Computed values

| Formula | Space group | Case | Method | Remark | Magnetization M [μB per atom] |
|---|---|---|---|---|---|
| Cd2MnTe3 | P63mc | - | PBEsol+SOC | not the ground state | 0.83 |
| Ti$_2$CuPd$_5$ | I4/mmm, No. 139 | -1.2% biaxial strain in the (001) plane | LDA | - | 0.10 |
| ZrNb₂ReS₈ | P3m1, no. 156 | +0.8% (0001) biaxial strain | rVV10 | doubtful | 0.09 |
| SrRhO$_3$ | Imma, No. 74 | - | r2SCAN+D3(BJ)-ATM | - | 0.20 |
| Sr$_2$K$_2$NiO$_2$Te$_2$ | I4/mmm, No. 139 | - | HSE06 | not the ground state | 0.22 |
| VPt$_2$S$_6$ | C2/m, No. 12 | on the lattice of SnPt2S6 | HSE06+D3(BJ) | - | 0.12 |
| RuAu$_3$ | P-6m2, No. 187 | - | r2SCAN | doubtful: the run may have ended in a false, metastable or unconverged electronic or spin state | 0.00 |
| Mg$_2$MnHf$_3$Ir$_6$ | Immm, No. 71 | - | BEEF-vdW | - | 0.41 |
| NbVBr$_6$ | I4/mmm, No. 139 | - | HISS | - | 0.00 |
| K2FeGeTe4 | I-42m | -1% uniaxial strain along [001] | r2SCAN+rVV10 | - | 0.50 |
| MgMnO$_2$ | P4/mmm, No. 123 | - | HSE12s | not the ground state | 1.25 |
| NiCuAl$_2$ | P4/mmm, No. 123 | on the lattice of NiPtAl2 | AM05 | - | 0.00 |